{"compound": "RuNi2Cd", "space_group": "Fm-3m", "method": "GGA-PBEsol", "volume [Å³ per atom]": 13}
{"compound": "Cd2HgTe3", "space_group": "C222", "method": "PET-OMAD-S (machine-learned potential)", "volume [Å³ per atom]": 34}
{"compound": "ordered CaMg1.75Zn0.25", "space_group": "Amm2", "method": "PBE+D3(BJ)", "density of states within about 0.4 eV of the Fermi level [states/eV per atom]": 0.659}
{"compound": "Hf2Au3Ga3", "space_group": "Amm2", "method": "GGA-PBEsol", "lattice constant a [Å]": 4.629, "lattice constant b [Å]": 5.937, "lattice constant c [Å]": 9.987, "density [g/cm³]": 14.00, "mean distance to the nearest neighbour [Å]": 2.810, "shortest distance from Ga to its first shell of neighbours [Å]": 2.803}
{"compound": "BiPFe2O6", "space_group": "R3m", "system": "no spin", "method": "GGA-PBEsol", "volume [Å³ per atom]": 12}
{"compound": "Hf2ZrNbO8", "space_group": "Pmm2", "system": "-1.2% uniaxial strain along [001]", "method": "GGA-PBEsol", "volume [Å³ per atom]": 11}
{"compound": "SrPbSn2O6", "space_group": "I-42m", "system": "-1.5% uniaxial strain along [110]", "method": "GGA-PBE", "computed smallest direct gap [eV]": 1.791}
{"compound": "Fe2SnSi", "space_group": "P-6m2", "method": "WC", "remark": "doubtful: it includes the strain energy of another functional's geometry", "formation energy [eV per atom]": -0.1}